DFT results

r2SCAN+rVV10//rev-vdW-DF2 run on SiHCl₃ adsorbed on the Si-terminated Mo₃Si(110) surface pre-covered by 14.8 F nm⁻², periodic surface cell of 1.35 square nanometres (remark: the same calculation in rev-vdW-DF2 missed its lab check on clean surfaces; the surface itself rearranges; the layer rearranges into a lower form than its reference; may include a further rebuilding of the surface; it binds differently on the clean surface) finished: change in E_ads with respect to the pristine surface (positive = less strongly bound) = 0.16 eV
r2SCAN+rVV10//rev-vdW-DF2 run on Al(CH3CH(CH2)CH3)3 adsorbed on Al/Sc-terminated Al3Sc(111) precovered with 2.0 (MeCp) per nm², periodic surface cell of 2.03 square nanometres (remark: the same calculation in rev-vdW-DF2 missed its lab check on clean surfaces; it binds differently on the clean surface) finished: change in E_ads with respect to the pristine surface (positive = less strongly bound) = 0.18 eV
r2SCAN+rVV10//rev-vdW-DF2 run on adsorbed SiH₃N(CH₃)₂ on the Si-terminated (101̄2) surface of NbSi₂ at a preadsorbed Si coverage of 13.7 atoms nm⁻², periodic surface cell of 1.53 square nanometres (remark: the same calculation in rev-vdW-DF2 missed its lab check on clean surfaces; the surface itself rearranges; an adsorbed state may be short-lived; it may split as it lands; the layer has a lower arrangement that the search missed; it binds differently on the clean surface) finished: change in E_ads with respect to the pristine surface (positive = less strongly bound) = 0.72 eV
r2SCAN+rVV10//rev-vdW-DF2 run on Ru(CO)₅ on Ru(0001) with 10.1 preadsorbed O atoms per nm², periodic surface cell of 1.59 square nanometres (remark: the same calculation in rev-vdW-DF2 missed its lab check on clean surfaces; an adsorbed state may be short-lived; a ligand is bound by another atom than usual; it may split as it lands) finished: change in E_ads with respect to the pristine surface (positive = less strongly bound) = 2.58 eV
r2SCAN+rVV10//rev-vdW-DF2 run on HCO adsorbed on the Mo(321) surface with 2.4 preadsorbed Cp ligands per nm², periodic surface cell of 1.67 square nanometres (remark: the same calculation in rev-vdW-DF2 missed its lab check on clean surfaces; the layer rearranges into a lower form than its reference; the clean surface's cell may differ in width) finished: change in E_ads with respect to the pristine surface (positive = less strongly bound) = 0.15 eV
RPBE//rev-vdW-DF2 run on Co(tmeda)Cl2 adsorbed on Co/Si-terminated CoSi(100) precovered with 20.5 Co per nm², 1.56 nm² cell, tmeda: tetramethylethylenediamine (remark: the same calculation in rev-vdW-DF2 missed its lab check on clean surfaces; may include the slab's own magnetism; an adsorbed state may be short-lived; it may split as it lands; the clean surface was searched harder than the layer; it binds differently on the clean surface) finished: change in E_ads with respect to the pristine surface (positive = less strongly bound) = 0.05 eV
rev-vdW-DF2 run on CH₃CH₂I on Ir(111) with 2.5 Me-amd nm⁻² preadsorbed, 1.61 nm² cell, Me-amd: N,N'-dimethylacetamidinate (remark: this method missed its lab check on clean surfaces; the clean surface's cell may differ in width) finished: change in E_ads with respect to the pristine surface (positive = less strongly bound) = 0.42 eV
rev-vdW-DF2 run on CH₃CHOH on Rh(111) with 2.5 Me-amd nm⁻² preadsorbed, 1.57 nm² cell, Me-amd: N,N'-dimethylacetamidinate (remark: this method missed its lab check on clean surfaces; the clean surface's cell may differ in width) finished: change in E_ads with respect to the pristine surface (positive = less strongly bound) = 0.04 eV
RPBE//rev-vdW-DF2 run on SiH₃N(CH₃)₂ adsorbate on a NiSi(111) slab with Ni/Si termination and 1.9 preadsorbed C5H5 per nm², periodic surface cell of 1.54 square nanometres (remark: the same calculation in rev-vdW-DF2 missed its lab check on clean surfaces; an adsorbed state may be short-lived; it may split as it lands; the clean surface's cell may differ in width) finished: change in E_ads with respect to the pristine surface (positive = less strongly bound) = 0.56 eV
RPBE//rev-vdW-DF2 run on H₂O on Si-precovered (14.4 Si/nm²) Ru/Si-terminated CsCl-type RuSi(110), periodic surface cell of 0.97 square nanometres (remark: the same calculation in rev-vdW-DF2 missed its lab check on clean surfaces; it binds differently on the clean surface) finished: change in E_ads with respect to the pristine surface (positive = less strongly bound) = 0.07 eV